Within DFT-PBEsol, the point defect Zn_Si (site 2 of 2) in moganite (SiO₂) (sublattice concentration 1/18) is found to have an energy of substitution of 9.37 eV.

The point defect Cd_Al in WAl₁₂ (space group Im3̄) (sublattice concentration 1/24) was studied in TM (remark: doubtful: it includes the strain energy of another functional's geometry), where its energy of substitution equals 0.84 eV.